Calculated properties

DEVSIM, from AMSET on HSE06's bands predicts that wurtzite GaAs (P63mc) (carriers: electrons, level: amset-hse06, length: 16, thickness: 5, oxide: 1, gates: 2, supply: 0.7, off: -8) has a nFET on-current I_on of 1506 μA/μm.
DEVSIM, from AMSET on HSE06's bands predicts that Ga3AlAs4 (P3m1) (carriers: electrons, level: amset-hse06, length: 16, thickness: 5, oxide: 1, gates: 2, supply: 0.7, off: -8) has a nFET on-current I_on of 1486 μA/μm.
DEVSIM, from AMSET on HSE06's bands gives PbSn2O6 (Pbcn) a nFET on-current I_on of 914 μA/μm.